formula  symmetry  functional  calculated direct gap Eg^dir [eV]  crystal density [g cm⁻³]  signed distance to the hull of all other phases (positive above) [meV/atom]
KLiZrS3  Cmcm, No. 63  HSE06  2.48  2.92  6